AlN(10-10), with one NH2 on each top Al and one H on each top N, surface N atom (bonded to 2 H and Al, and to Ga of the adsorbate; donating 2 H bonds to N; 0.1 Å above the adsorbate-free surface's top heavy atom) beside intact adsorbed GaMe3, coverage 1.08 per nm² by HSE06 ΔSCF on r²SCAN+rVV10 geometries (remark: its lab check passed, but had no case like this) => N 1s BE (vs. E_vac of the adsorbate-free surface, one-point calibration to experiment) 402.58 eV, N 1s binding energy shift relative to the substrate peak 1.64 eV
(0001) surface of β-Si₃N₄ with NH₂ and NH coverages of 6.0 and 6.0 nm⁻², N atom (in C12H29N3Ta; bonded to C and Ta) of the adsorbed product of the step N-H* + Ta(NtBu)(NEt2)3 → N-Ta(NtBu)(NEt2)2* + HNEt2, areal coverage of 0.67 per square nanometer by HSE06 ΔSCF on r²SCAN+rVV10 geometries (remark: its lab check passed, but had no case like this; the product may have lower forms) => N 1s BE (vs. E_vac of the adsorbate-free surface, one-point calibration to experiment) 400.83 eV, N 1s binding energy shift relative to the substrate peak 0.39 eV
bare MgO(100), N atom (bonded to 2 C and W, and to Mg of the surface; one of 2 alike) of intact adsorbed W(NtBu)2(NMe2)2, coverage 0.57 per nm² by r²SCAN ΔSCF on r²SCAN+rVV10 geometries (remark: its lab check passed, but had no case like this) => N 1s BE (vs. E_vac of the adsorbate-free surface, one-point calibration to experiment) 402.40 eV
bare GaAs(110), N atom (bonded to 2 C and Hf; one of 2 alike) of intact adsorbed Hf(NMe2)4, coverage 0.74 per nm² by HSE06 ΔSCF on r²SCAN+rVV10 geometries (remark: its lab check passed, but had no case like this) => N 1s BE (vs. E_vac of the adsorbate-free surface, one-point calibration to experiment) 403.14 eV
bare w-ZnO(10-10), N atom (in C2H6N; bonded to 2 C, and to 2 Zn of the surface) of the adsorbed product of the step SiH(NMe2)3 → SiH(NMe2)2* + NMe2*, areal coverage of 0.75 per square nanometer by HSE06 ΔSCF on r²SCAN+rVV10 geometries (remark: its lab check passed, but had no case like this; the product may have lower forms) => N 1s BE (vs. E_vac of the adsorbate-free surface, one-point calibration to experiment) 402.86 eV
pristine Cu(111), N atom (bonded to C and Mo) of intact adsorbed Mo(NtBu)2(NMe2)2, areal coverage of 0.67 per square nanometer by RPBE ΔSCF on r²SCAN+rVV10 geometries (remark: its lab check passed, but had no case like this; a charge-transfer final state, so the main line may lie higher) => N 1s BE (vs. E_F, one-point calibration to experiment) 397.25 eV
low-cristobalite SiO₂(101) covered with NH₂ at an areal density of 4.9 nm⁻², surface N atom (bonded to 3 H and Si; donating an H bond to Br, donating an H bond to N; 0.1 Å below the adsorbate-free surface's top heavy atom) beside reacted HBr (split into Br (with no bond to the surface) and H (on N)), areal coverage of 0.61 per square nanometer by r²SCAN ΔSCF on r²SCAN+rVV10 geometries (remark: its lab check passed, but had no case like this; one of several forms of this termination; the surface is metastable, as it has a lower form; other products may be lower) => N 1s BE (vs. E_vac of the adsorbate-free surface, one-point calibration to experiment) 404.90 eV
clean (100) surface of TiN, N atom (in C6H18N3Sn; bonded to 2 C and Sn, and to Ti of the surface; one of 3 alike) of the adsorbed product of the step Sn(NMe2)4 → Sn(NMe2)3* + NMe2*, areal coverage of 0.86 per square nanometer by r²SCAN ΔSCF on r²SCAN+rVV10 geometries (remark: its lab check passed, but had no case like this; the product may have lower forms; the hole is probably overscreened in this small cell) => N 1s BE (vs. E_F, one-point calibration to experiment) 399.18 eV, N 1s binding energy shift relative to the substrate peak 1.97 eV, screening component of the substrate-referenced nitrogen 1s binding-energy shift 1.19 eV
Si(100)-(2×1), with one F on each dimer atom, N atom (in C2H6N; bonded to 2 C, and to Si of the surface) of reacted Ti(NMe2)4 (split into C6H18FN3Ti (with F from the slab, with no bond to the surface) and C2H6N (on Si)), coverage 0.85 per nm² by PBEsol ΔSCF on r²SCAN+rVV10 geometries (remark: its lab check passed, but had no case like this; other products may be lower) => N 1s BE (vs. E_vac of the adsorbate-free surface, one-point calibration to experiment) 404.30 eV
hydroxylated monoclinic HfO2(001), with 7.6 bridging OH per nm², N atom (bonded to N) of intact adsorbed N2O, coverage 0.95 per nm² by HSE06 ΔSCF on r²SCAN+rVV10 geometries (remark: its lab check passed, but had no case like this; less sure, as electrons probably drifted into a level that the hole pulls down) => N 1s BE (vs. E_vac of the adsorbate-free surface, one-point calibration to experiment) 407.75 eV
bare NiSi(010), in the setting Pnma, whose b is the shortest axis, N atom (bonded to H and 2 C, and to Si of the surface) of intact adsorbed pyrrole, coverage 0.89 per nm² by PBEsol ΔSCF on r²SCAN+rVV10 geometries (remark: its lab check passed, but had no case like this; the thin slab distorts; the surface is metastable, as it has a lower form) => N 1s BE (vs. E_F, one-point calibration to experiment) 400.65 eV
amorphous InGaZnO4 with 6.9 OH per nm², N atom (in C4H12N2Zr; bonded to 2 C and Zr) of the adsorbed product of the step O-H* + O-Zr(NMe2)3* → (O)2Zr(NMe2)2* + HNMe2 (earlier: Zr(NMe2)4 binds at O-H and loses NMe2 as HNMe2), coverage 0.86 per nm² by HSE06 ΔSCF on r²SCAN+rVV10 geometries (remark: its lab check passed, but had no case like this; one small patch, and a learned potential made the glass; the surface is metastable, as it has a lower form; the product may have lower forms) => N 1s BE (vs. E_vac of the adsorbate-free surface, one-point calibration to experiment) 402.30 eV